Computed values

compound	system	functional	remark	result
(001)-oriented anatase TiO2 after surface hydroxylation (4.7 × 10¹⁴ terminal OH groups/cm²)	I atom (bonded to Hf, and to Ti of the surface; one of 3 alike) of intact adsorbed HfI4, 0.78 nm⁻² coverage	PBEsol ΔSCF on r²SCAN+rVV10 geometries	its lab check passed, but had no case like this; the real surface's full reconstruction is left out	BE(I 3d5/2) relative to E_vac of the surface prior to adsorption (single-line experimental calibration) 624.74 eV
clean CoSi2(111) surface with Si–Co–Si trilayer termination	I atom (bonded to Si and Co of the surface; one of 2 alike) of reacted SiI4 (split into I2Si (on Co and Si) and 2 × I (on Co and Si)), 0.91 nm⁻² coverage	RPBE ΔSCF on r²SCAN+rVV10 geometries	its lab check passed, but had no case like this; other products may be lower	EB(I 3d5/2) (EF = 0, calibrated to one experimental line) 619.57 eV
clean (10-10) surface of AlN	I atom (bonded to Al of the surface) of reacted SiH2I2 (split into H2ISi (on Al and N) and I (on Al)), 1.08 nm⁻² coverage	HSE06 ΔSCF on r²SCAN+rVV10 geometries	its lab check passed, but had no case like this; other products may be lower	BE(I 3d5/2) relative to E_vac of the surface prior to adsorption (single-line experimental calibration) 624.50 eV
Si(100)-(2×1) slab with one NH2 at the same end of every dimer in a row and one H at the opposite end	I atom (bonded to Si) of intact adsorbed SiH2I2, 0.85 nm⁻² coverage	HSE06 ΔSCF on r²SCAN+rVV10 geometries	its lab check passed, but had no case like this; at best metastable, as a reacted form is lower	BE(I 3d5/2) relative to E_vac of the surface prior to adsorption (single-line experimental calibration) 624.23 eV
clean (10-10) surface of GaN	I atom (in H2ISi; bonded to Si, and to Ga of the surface) of reacted SiH2I2 (split into H2ISi (on Ga and N) and I (on Ga)), 1.01 nm⁻² coverage	r²SCAN ΔSCF on r²SCAN+rVV10 geometries	its lab check passed, but had no case like this; other products may be lower	BE(I 3d5/2) relative to E_vac of the surface prior to adsorption (single-line experimental calibration) 625.53 eV
bare cubic TaN(100), distorted	I atom (bonded to 2 Ta of the surface) of reacted HI (split into I (on Ta) and H (on Ta)), coverage 0.65 per nm²	r²SCAN ΔSCF on r²SCAN+rVV10 geometries	its lab check passed, but had no case like this; the thin slab distorts; the surface is metastable, as it has a lower form; the slab is probably too thin, so it may be 0.4 eV off; other products may be lower	EB(I 3d5/2) (EF = 0, calibrated to one experimental line) 619.81 eV